Calculated properties

When PtS2 (P-3m1) is calculated with PBE+D3(BJ), the minimum optical phonon frequency ω_min at the Γ point (imaginary modes negative) is 293.0 cm-1.
When MoTiSi2 (P-6m2) is calculated with PBEsol, the minimum optical phonon frequency ω_min at the Γ point (imaginary modes negative) is 175.8 cm-1.